Computed values

Task: estimate the LDA result for Y2CN2O2 (P-3m1).
Answer: V/N 13 Å³ per atom